Computed values

PBEsol+U run on As2 Ba1 Mn1 O8 (C2/m, #12), (100) slab, 8.1 Å film (remark: not the ground state; doubtful: it includes the strain energy of another functional's geometry) finished: surface energy = 1.4 J/m²
MACE-MPA-0 (machine-learned potential) run on Al2 Ru1 (Fddd, #70), (010) slab, 8.0 Å film finished: surface energy = 2.0 J/m²
PBEsol run on Fe1 Hf2 In1 (P4/mmm, #123), (110) slab, 8.6 Å film finished: surface energy = 1.6 J/m²
optPBE-vdW run on Ge1 Hf1 Ti1 (I4/mmm, #139), (001) slab, 14.7 Å film (remark: doubtful: it includes the strain energy of another functional's geometry) finished: surface energy = 1.9 J/m²
r2SCAN+D3(BJ) run on Au1 Pd1 V1 (I4mm, #107), (110) slab, 13.6 Å film (remark: doubtful: it includes the strain energy of another functional's geometry) finished: surface energy = 1.9 J/m²
HSE03 run on Po1 Zr1 (P6_3/mmc, #194), (10-10) slab, 16.3 Å film (remark: doubtful: it includes the strain energy of another functional's geometry) finished: surface energy = 0.6 J/m²
optB88-vdW run on Au1 Ca4 N2 Sn1 (Amm2, #38), (010) slab, 5.2 Å film (remark: doubtful: it includes the strain energy of another functional's geometry) finished: surface energy = 1.2 J/m²
PBEsol run on In2 La1 Pd1 Rh1 (P4/nmm, #129), (100) slab, 6.8 Å film finished: surface energy = 1.1 J/m²
PBEsol run on Ag2 Mg1 S1 Se3 Si1 (Cm, #8), (010) slab, 12.2 Å film finished: surface energy = 0.4 J/m²
r2SCAN+D3(BJ) run on Ge2 Rh5 Si1 (Pbam, #55), (100) slab, 8.1 Å film finished: surface energy = 2.2 J/m²
LDA run on Ge1 S3 Sc6 Se2 (C2/m, #12), (010) slab, 11.2 Å film (remark: doubtful: it includes the strain energy of another functional's geometry) finished: surface energy = 1.1 J/m²
HISS run on Ba1 Co4 P4 Y1 (P4/mmm, #123), (101) slab, 7.0 Å film (remark: doubtful: it includes the strain energy of another functional's geometry) finished: surface energy = 1.2 J/m²
SCAN+rVV10 run on Ca1 Cl1 N1 Sr1 (R3m, #160), (11-20) slab, 3.7 Å film (remark: doubtful: it includes the strain energy of another functional's geometry) finished: surface energy = 0.8 J/m²
PET-OMAD-S (machine-learned potential) run on HfAu5 (C2/m), (110) surface, 14.4 Å film finished: surface energy = 1.5 J/m²
PBEsol run on ScAuZnAl (F-43m), (110) surface, 6.8 Å film finished: surface energy = 1.3 J/m²
HSE06 run on Pd4Au3 (Immm), (110) surface, 11.4 Å film (remark: doubtful: it includes the strain energy of another functional's geometry) finished: surface energy = 1.2 J/m²